DFT results

rock-salt InN (Fm-3m) by WC (remark: doubtful) -> density of states within about 0.2 eV of the Fermi level 0.010 states/eV per atom
B₂NAs (P3m1) by DFT (PBE) (remark: doubtful) -> density of states within about 0.2 eV of the Fermi level 0.039 states/eV per atom
Ni-Pd-Sn compound Ni₃Pd₃Sn₂ (Pm) by DFT (LDA) -> density of states within about 0.2 eV of the Fermi level 0.490 states/eV per atom
Ru-Co-Al compound RuCoAl₂ (P2₁), (100)-plane biaxial strain: +3% by DFT (PBEsol) -> density of states within about 0.2 eV of the Fermi level 0.823 states/eV per atom